First-principles data

[r2SCAN+rVV10] NiCl2(10-14), ligand transfer Cl* + SiI(CH3)3 → I* + SiCl(CH3)3, which hands I to a top Ni atom (originally bonded to 5 Cl), 1.44 nm² cell: length of the new I-Ni bond in the product = 2.60 Å